Computed values

[r2SCAN+rVV10] Na3WO4Cl in P4/nmm: formation energy = -2.30 eV per atom